Simulation summary

| crystal | system | method | remark | quadrupole coupling C_Q of ⁷¹Ga [MHz] |
|---|---|---|---|---|
| amorphous InGaZnO4 (cooled at 270 K/ps) | Ga atom (bonded to 4 O; 2.36 Å from the defect) at an O vacancy holding two H (charge +2; as one H on metal and a hydroxyl; the missing O was bonded to 1 In, 1 Ga and 2 Zn; nearest metals Ga at 1.8 Å, In at 2.1 Å, Zn at 2.4 Å, Zn at 2.5 Å and In at 3.5 Å) | HSE06 on r²SCAN geometries | such values missed their lab check; a learned potential made the glass; the sign means little, as η is near 1 | -12.2 |